[DFT (r2SCAN)] Y3RhZn8 [R3m]: number of electrons in occupied 4d states per Y atom = 2.7, band center ε_4d − EF of occupied Y states = -2.10 eV, number of electrons in occupied 4d states per Rh atom = 8.6, band center ε_4d − EF of occupied Rh states = -2.06 eV, number of electrons in occupied 3d states per Zn atom = 10, band center ε_3d − EF of occupied Zn states = -7.52 eV
[hybrid DFT (HSE06)] Li2CeTmSe4 [P2/m] (remark: 4f levels left out): calculated energy gap = 2.40 eV